{"compound": "bare m-HfO₂(001) surface", "system": "C atom (in C4H10Al; bonded to 2 H, C and Al, and to Hf of the surface) of reacted AlEt3 (split into C4H10Al (on Hf and O) and C2H5 (on Hf)), surface coverage 0.95 nm⁻²", "method": "HSE06 ΔSCF on r2SCAN+rVV10 geometries", "remark": "not checked against measurements; the surface is metastable, as it has a lower form; other products may be lower", "C 1s core-level shift vs. C bonded to 2 H, C and Al in gas-phase Al(C2H5)3 [eV]": -0.49}
{"compound": "4H-SiC", "space_group": "P63mc", "system": "Be on Si's site next to F on C's site, 4H polytype, charge +1, on the C site with 4 Si at 1.89 Å and the Si site with 4 C at 1.89 to 1.90 Å, atom: C with 1 Be at 1.80 Å and 3 Si at 1.84 to 1.85 Å, 1.8 Å from the defect", "method": "r2SCAN ΔSCF", "remark": "such values missed their lab check", "C 1s XPS chemical shift vs. the equivalent site in the defect-free crystal [eV]": -0.48, "C 1s core-level binding energy shift relative to the average over C sites in the perfect crystal [eV]": -0.51, "C 1s initial-state CLS vs. the equivalent site in defect-free bulk [eV]": -0.50, "final-state relaxation contribution to the C 1s BE shift from the perfect-lattice value at the same site [eV]": 0.02}